Simulation summary

Formula, Symmetry, Functional, Calculated energy gap [eV]
RbAgBi2Se4, R-3m, an optimally tuned hybrid with spin-orbit coupling, 0.77